{"formula": "ordered YHf0.5Ti1.5Ir2", "sg": "C222, No. 21", "case": "+1.6% uniaxial strain along [100], other dimensions held", "xc": "r²SCAN", "mean nearest-neighbour distance [Å]": 2.693, "shortest Hf–neighbor distance in the first coordination shell [Å]": 2.626, "d_max from Hf to its first coordination shell [Å]": 2.626}
{"formula": "Ga2AlBP4", "sg": "R3m, No. 160", "case": "-2.25% biaxial strain in the (11-20) plane, other dimensions held", "xc": "r²SCAN", "mean nearest-neighbour distance [Å]": 2.175, "shortest Ga–neighbor distance in the first coordination shell [Å]": 2.270, "d_max from Ga to its first coordination shell [Å]": 2.303}
{"formula": "MgNi3S4", "sg": "P-43m", "case": "+1.5% shear strain between [001] and [110]", "xc": "r²SCAN", "mean nearest-neighbour distance [Å]": 2.269, "shortest Mg–neighbor distance in the first coordination shell [Å]": 2.325, "d_max from Mg to its first coordination shell [Å]": 2.581}
{"formula": "AuPd4In", "sg": "P3m1, No. 156", "case": "on the lattice of AuAg4In", "xc": "r²SCAN", "mean nearest-neighbour distance [Å]": 2.870, "mean Pd-site bond distance (CN = 12) [Å]": 2.961}
{"formula": "In3Ga2P2As3", "sg": "C2", "case": "on the lattice of In3Ga2P2Sb3", "xc": "r²SCAN", "mean nearest-neighbour distance [Å]": 2.561, "mean As-site bond distance (CN = 4) [Å]": 2.670}
{"formula": "ordered BaTe1.5S0.5", "sg": "P1, No. 1", "xc": "r²SCAN", "remark": "doubtful: the k-mesh, or the interpolation on it, may be too coarse", "mean nearest-neighbour distance [Å]": 2.940, "average distance between each Te atom and its closest neighbour [Å]": 2.791}
{"formula": "ordered Hf0.5Zr0.5O2", "sg": "P-421m, No. 113", "case": "on the lattice of HfTiO4", "xc": "r²SCAN", "mean nearest-neighbour distance [Å]": 2.018, "mean Zr-site bond distance (CN = 6) [Å]": 2.034}
{"formula": "Zr2N", "sg": "I41/amd, No. 141", "case": "+4.5% biaxial strain in the (001) plane, other dimensions held", "xc": "r²SCAN", "mean nearest-neighbour distance [Å]": 2.228, "shortest N–neighbor distance in the first coordination shell [Å]": 2.228, "d_max from N to its first coordination shell [Å]": 2.370}